Computed values

1. YIr3 intermetallic (R-3m, #166): DFT (r2SCAN) net magnetization 0.00 μB per atom
2. Y2ZnO3S (P63mc): DFT (r2SCAN) net magnetization 0.00 μB per atom
3. TbTh2Al6 intermetallic (Cmmm, #65): DFT (r2SCAN) (remark: 4f moments left out) net magnetization 0.00 μB per atom
4. RaIr2 (P6/mmm): DFT (PBE) net magnetization 0.00 μB per atom
5. ferroelectric NaNO2: r2SCAN+rVV10 net magnetization 0.00 μB per atom
6. Sn4Sc8O11F10 (P1, #1): r2SCAN+rVV10 net magnetization 0.00 μB per atom
7. Na2MoO4 (Cmcm): DFT (r2SCAN) net magnetization 0.00 μB per atom
8. barium platinum fluoride (BaPtF6) (R-3, #148): DFT (r2SCAN) net magnetization 0.00 μB per atom
9. Sr3Br5Cl (P4/nmm, #129): r2SCAN+rVV10 net magnetization 0.00 μB per atom
10. nickel bismuth antimonide (Ni4BiSb3) (P-6m2, #187): DFT (r2SCAN) net magnetization 0.00 μB per atom
11. strontium lanthanum oxide (Sr3La4O9) (P-3m1, #164): DFT (r2SCAN) net magnetization 0.00 μB per atom
12. L12 Pb3Na: r2SCAN+rVV10 net magnetization 0.00 μB per atom
13. TlCl3 (R-3c): r2SCAN+rVV10 net magnetization 0.00 μB per atom
14. OsSi (Pm-3m): DFT (r2SCAN) net magnetization 0.00 μB per atom
15. CaMn4Al8 (I4/mmm): DFT (r2SCAN) net magnetization 0.00 μB per atom
16. Mg3HgTe4 (P-43m): r2SCAN+rVV10 net magnetization 0.00 μB per atom
17. lutetium indium sulfide (LuInS2) (R-3m, #166): r2SCAN+rVV10 net magnetization 0.00 μB per atom
18. thallium calcium chloride (TlCaCl3) (Cmcm, #63): r2SCAN+rVV10 net magnetization 0.00 μB per atom
19. strontium lanthanum aluminum oxide (SrLaAlO4) (Cmcm, #63): DFT (r2SCAN) net magnetization 0.00 μB per atom
20. uranium tungsten oxide (UWO6) (P4, #75): r2SCAN+D4 net magnetization 0.00 μB per atom
21. La4C2Cl5 (Immm, #71): r2SCAN+rVV10 net magnetization 0.00 μB per atom
22. neodymium scandium telluride (NdScTe3) (Cmcm, #63): DFT (r2SCAN) (remark: 4f moments left out) net magnetization 0.00 μB per atom
23. LiCaHfPd intermetallic (P4/nmm, #129): DFT (PBEsol) net magnetization 0.00 μB per atom
24. PdTl2Cl3F (Amm2, #38): r2SCAN+rVV10 net magnetization 0.00 μB per atom
25. orthorhombic BeSiN2 (Pna21, #33): r2SCAN+rVV10 net magnetization 0.00 μB per atom
26. praseodymium osmium boride (PrOs2B2) (Fddd, #70): DFT (r2SCAN) (remark: 4f moments left out) net magnetization 0.00 μB per atom
27. calcium thorium silicide (CaThSi3) (Cmcm, #63): r2SCAN+rVV10 net magnetization 0.00 μB per atom
28. AgOF (P21/c, #14): r2SCAN+D4 net magnetization 0.00 μB per atom
29. magnesium tantalum boride (MgTaB4) (P6/mmm, #191): DFT (r2SCAN) net magnetization 0.00 μB per atom
30. anti-K2NiF4-type K4OBr2: DFT (r2SCAN) net magnetization 0.00 μB per atom
31. Ga2CdSe2S2 (R-3m, #166): HSE06+D3 net magnetization 0.00 μB per atom
32. InThPo (I4/mmm, #139): DFT (r2SCAN) net magnetization 0.00 μB per atom